Computed values

Q: What does r2SCAN meta-GGA give for the C_i defect in non-crystalline Zr18.18Al18.18O63.64 (⟨…⟩ over sites) (remark: the same calculation in HSE06 failed its lab check; a learned potential made the glass)?
A: The (4+/3+) transition level above the valence band is 2.69 eV, the (3+/2+) triple donor level above the valence band is 1.07 eV, the (2+/1+) double donor level above the valence band is 2.64 eV, the (1+/0) donor level above the valence band is 2.55 eV, the (0/1−) acceptor level above the valence band is 2.72 eV and the (1−/2−) double acceptor level above the valence band is 2.78 eV.